Computed values

At the r2SCAN level, Be3CuS4 (P-43m, no. 215) shows a calculated density of 2.990 g/cm³, a nearest-neighbor distance averaged over all atoms of 2.131 Å, an a of 4.953 Å, an average nearest-neighbor distance around Be (CN = 4) of 2.117 Å and an average nearest-neighbor distance around Cu (CN = 4) of 2.234 Å.
At the PBEsol level, Ag3AuAl4S2Te6 (P1, no. 1) shows a calculated density of 5.566 g/cm³, a nearest-neighbor distance averaged over all atoms of 2.470 Å, an a of 7.202 Å, a b-axis lattice constant of 7.338 Å, a unit-cell edge length c of 8.614 Å and an average nearest-neighbor distance around Ag (CN = 4) of 2.690 Å.
At the r2SCAN level, Zr4Ru3PtGe4 (Pm, no. 6) shows a calculated density of 9.473 g/cm³, a nearest-neighbor distance averaged over all atoms of 2.607 Å, an a of 6.576 Å, a b-axis lattice constant of 4.058 Å, a unit-cell edge length c of 7.578 Å and a lattice angle β of the conventional cell of 90.25 °.
According to r2SCAN, Ba2SnPbRh2Ge4 (Amm2) has a calculated density of 7.786 g/cm³, a nearest-neighbor distance averaged over all atoms of 2.736 Å, an a of 6.641 Å, a b-axis lattice constant of 6.629 Å, a unit-cell edge length c of 10.63 Å and an average nearest-neighbor distance around Sn (CN = 5) of 2.828 Å.
At the r2SCAN level, Ga8SiGe3O4 (C2, no. 5) shows a calculated density of 5.324 g/cm³, a nearest-neighbor distance averaged over all atoms of 2.155 Å, an a of 7.155 Å, a b-axis lattice constant of 10.58 Å, a unit-cell edge length c of 7.152 Å and a lattice angle β of the conventional cell of 90.14 °.
At the r2SCAN level, SnPb3O8 (Pm, no. 6) shows a calculated density of 9.268 g/cm³, a nearest-neighbor distance averaged over all atoms of 2.176 Å, an a of 5.580 Å, a b-axis lattice constant of 3.471 Å, a unit-cell edge length c of 8.033 Å and a lattice angle β of the conventional cell of 90.80 °.
At the r2SCAN level, Na10CuAgAs4 (P2/m, no. 10) shows a calculated density of 3.179 g/cm³, a nearest-neighbor distance averaged over all atoms of 2.786 Å, an a of 8.684 Å, a b-axis lattice constant of 5.010 Å, a unit-cell edge length c of 8.897 Å and a lattice angle β of the conventional cell of 108.9 °.
At the PBEsol level, AuNi3In (C2/m) shows a calculated density of 11.88 g/cm³, a nearest-neighbor distance averaged over all atoms of 2.492 Å, an a of 12.39 Å, a b-axis lattice constant of 4.883 Å, a unit-cell edge length c of 4.631 Å and a lattice angle β of the conventional cell of 103.2 °.
According to r2SCAN, Hf5NbPd4Al6 (Amm2, no. 38) has a calculated density of 9.072 g/cm³, a nearest-neighbor distance averaged over all atoms of 2.744 Å, an a of 6.510 Å, a b-axis lattice constant of 12.40 Å, a unit-cell edge length c of 7.134 Å and an average nearest-neighbor distance around Hf (CN = 12) of 2.962 Å.
According to r2SCAN, Ge10Sn3SiC2 (Cm) has a calculated density of 5.471 g/cm³, a nearest-neighbor distance averaged over all atoms of 2.259 Å, an a of 13.61 Å, a b-axis lattice constant of 7.834 Å, a unit-cell edge length c of 7.884 Å and a lattice angle β of the conventional cell of 125.0 °.
According to HSE06, LiAgGa2S4 (I-4, no. 82) has a calculated density of 3.794 g/cm³, a nearest-neighbor distance averaged over all atoms of 2.341 Å, an a of 5.681 Å, a unit-cell edge length c of 10.38 Å and an average nearest-neighbor distance around Ga (CN = 4) of 2.289 Å.
According to r²SCAN+D3(BJ), InAl4GaTe3Se3 (Cm) has a calculated density of 4.324 g/cm³, a nearest-neighbor distance averaged over all atoms of 2.519 Å, an a of 17.40 Å, a b-axis lattice constant of 3.969 Å, a unit-cell edge length c of 10.56 Å and a lattice angle β of the conventional cell of 106.2 °.